| Crystal | Space group | System | Theory | Remark | Result | experimental value |
|---|---|---|---|---|---|---|
| AuS2Cl | C2221 | - | r²SCAN+D3(BJ) | - | strong-absorption onset (α = 10 μm⁻¹) 1.501 eV; R at 589 nm 46.23 %; 589 nm refractive index 3.522; k at 589 nm 2.398; 193 nm refractive index 2.016; k at 193 nm 1.232 | - |
| 2H delafossite copper gallium oxide | - | +2% uniaxial strain along [0001] | r²SCAN0 | - | theoretical energy band gap 3.32 eV | unstrained CuGaO2 (phase not stated): optical gap 3.6 eV (direct absorption edge, at F and L points) |
| Ir5Ni | Amm2 | at 2 GPa | MACE-MPA-0 (machine-learned potential) | - | atomic volume 13.9 Å³ per atom | - |
| BiGaTe3 | R3m | - | MS-PBEl | - | atomic volume 29.1 Å³ per atom | - |
| Ti2Mn2VFeAl2 | P-4m2 | - | DFT (PBEsol) | doubtful | heat of formation -0.27 eV per atom | - |
| YAgCuCd | F-43m | - | optPBE-vdW | - | heat of formation -0.26 eV per atom | - |
| Y5LiIn4 | P4/mmm | at 1 GPa | DFT (PBEsol) | - | mean density of states in a window of roughly ±0.2 eV centred on E_F 0.675 states/eV per atom | - |
| SnPt2MoS8 | P2/m | - | DFT-LDA | - | mean density of states in a window of roughly ±0.4 eV centred on E_F 0.311 states/eV per atom | - |
| ordered Al0.5Ga0.5Te | Cm | +3% biaxial strain in the (001) plane, other dimensions held | HSE06+D3 | - | theoretical energy band gap 1.23 eV | - |
| BeAu2F4 | I-42m | - | r²SCAN+D3(BJ) | doubtful: it includes the strain energy of another functional's geometry | heat of formation -1.62 eV per atom | - |
| InCuO | P21/m | - | SevenNet-0 (machine-learned potential) | doubtful: it relaxed to a cell whose proportions differ from the given one's by over 8% | shear modulus (VRH average) 5.92 GPa; polycrystalline Young's modulus (Hill) 17.00 GPa; polycrystalline Poisson's ratio ν (Hill average) 0.435; longitudinal sound speed in the polycrystalline material 2.837 km s⁻¹; polycrystalline shear wave velocity 0.959 km s⁻¹; θ_D^el 127.0 K | - |
| MgZn5S4Se2 | P3m1 | - | BLYP | - | hole effective mass m_h* harmonically averaged over directions 0.425 m₀ | - |